Simulation summary

crystal, functional, remark, result
WC-type ZrTe, r²SCAN, -, volumetric mass density 7.49 g/cm^3; ΔE vs. competing phases -26 meV per atom; atomisation energy per atom 5.02 eV atom⁻¹; N(EF) 0.12 per eV per atom
bilayer Cu2WS4, r2SCAN+rVV10, this method failed a lab check: work of separation, reversible work of separation per unit interface area 0.286 J m⁻²
PtSSe on PtS2, r2SCAN+rVV10 with HSE06 band edges, -, conduction band offset ΔEc (positive if lower in PtS2) 0.290 eV
"cubic RuAl(110)/trigonal SrMg2As2(0001), coincidence cell 3", r2SCAN+rVV10, -, minimum interfacial distance 2.55 Å; interface dipole potential 1.83 eV
hexagonal Li3P(0001)/hexagonal InN(0001)A, r2SCAN+rVV10, -, work of separation (WoS) 1.90 J m⁻²; minimum interfacial distance 2.02 Å
cubic LaPd3(110)/TiO2(101) (I4_1/amd), r2SCAN+rVV10, -, minimum interfacial distance 2.21 Å; interface dipole potential -1.54 eV
cubic CoS2(100)/orthorhombic CuTe(001), r2SCAN+rVV10, -, work of separation (WoS) 0.296 J m⁻²; minimum interfacial distance 3.44 Å; ΔΦ (CoS2 relative to CuTe) 0.0374 eV
cubic PtAl(100)/cubic NdTe(100), r2SCAN+rVV10, -, work of separation (WoS) 1.56 J m⁻²; minimum interfacial distance 2.73 Å; ΔΦ (PtAl relative to NdTe) 1.59 eV
hexagonal BeO(10-10)/hexagonal AlN(10-10), r2SCAN+rVV10 with HSE06 band edges, -, valence band offset ΔEv (positive if lower in AlN) -1.86 eV; conduction band offset ΔEc (positive if lower in AlN) 2.09 eV
"hexagonal Ru(0001)/rhombohedral Ni3S2(10-11), coincidence cell 3", r2SCAN+rVV10, -, work of separation (WoS) 2.93 J m⁻²; minimum interfacial distance 2.27 Å; ΔΦ (Ru relative to Ni3S2) 0.285 eV
cubic Cu(110)/hexagonal AlN(11-20) Schottky contact, r2SCAN+rVV10 with HSE06 band edges, this method failed a lab check: a barrier's change between two metals on one substrate, barrier height ΦBn 3.01 eV; barrier height ΦBp 2.63 eV
TaC(001) (rock salt type) covered by Cu(001), r2SCAN+rVV10, -, interfacial cleavage energy 2.53 J m⁻²; adhesion energy Wad (capped at twice the metal's surface energy) 2.53 J m⁻²; Young contact angle θY 75.2 degrees; separation between the metal and substrate slabs 2.28 Å
PtTeS/WSeTe bilayer, HSE06 with r2SCAN's spin-orbit shift, "unreliable, as it has next to no gap", calculated Eg(WSeTe) 1.49 eV; calculated Eg(PtTeS) 1.23 eV
hexagonal LiO(0001)/TiO2(101) (P4_2/mnm), r2SCAN+rVV10, -, work of separation (WoS) 0.531 J m⁻²; minimum interfacial distance 1.85 Å; interface dipole potential -1.54 eV
"cubic Si(111)/cubic ThO2(111), coincidence cell 3", r2SCAN+rVV10, -, minimum interfacial distance 1.71 Å
cubic SrTe(100)/hexagonal MoSe2(0001), r2SCAN+rVV10 with HSE06 band edges, -, valence band offset ΔEv (positive if lower in MoSe2) 0.554 eV; conduction band offset ΔEc (positive if lower in MoSe2) 1.35 eV